Calculated properties

crystal	space group	system	theory	lowest optical phonon at the zone centre (negative if imaginary) [cm⁻¹]
dhcp Pd	P63/mmc	+2% biaxial strain in the (0001) plane	MEAM (force field)	67.88